Simulation summary

the aqueous cleavage of the Ga-O bond of Ga(OH)2(H2O)-OSn(OH)3 (a cluster model of an oxide of In, Ga, Zn or Sn, such as IGZO or ITO) by acid hydrolysis with H3O⁺ (3 further explicit waters, etchant at 1 mol/L, hydrolysis) was studied in ωB97M-V/SMD//B3LYP-D4 (remark: this method missed its lab check; the metal has fewer neighbors than in many solids, so may react far more easily than its film; the metal may hold too few waters; ωB97M-V's barriers on metals are below measured ones; forms with a further bridge, which can be much lower, were left out), where its gas-phase electronic part of the Gibbs energy barrier at 25 °C equals 38.8 kJ/mol, its continuum solvation part of the Gibbs energy barrier at 25 °C equals 10.3 kJ/mol, its zero-point part of the Gibbs energy barrier at 25 °C equals -0.3 kJ/mol, its thermal enthalpy part of the Gibbs energy barrier at 25 °C equals -5.8 kJ/mol and its entropic (-TΔS) part of the Gibbs energy barrier at 25 °C equals 10.8 kJ/mol. Within one-shot HSE06 on r2SCAN+rVV10 orbitals and geometries, an m-Hf0.5Zr0.5O2 (111) slab in vacuum (P21/c, 10 cation layers) (Hf/Zr/Hf/Zr plane sequence, bare faces) (remark: not checked against measurements) is found to have a surface energy (mean of both faces) of 1.29 J/m2 and an energy relative to the bulk monoclinic (P21/c) phase of 197.6 meV per cation. Within LDA on r2SCAN geometries, the inclusion of four cubically stacked layers on (0001) in InAs (space group P63mc) (both faces together) is found to have a step in an electron's potential energy across the fault (going towards the cation face) of -0.022 eV. Within HSE06, HfO2 in the monoclinic P21/c phase with cation-site fractions of 6.25% La and 6.25% Sc and a compensating O-site vacancy fraction of 3.12% (σ = 0, single SQS configuration, Hf28La2Sc2O62) is found to have a mean static permittivity (at fixed strain) of 17.5, a lowest principal static permittivity (at fixed strain) of 15.0, a middle principal static permittivity (at fixed strain) of 18.0 and a highest principal static permittivity (at fixed strain) of 19.3.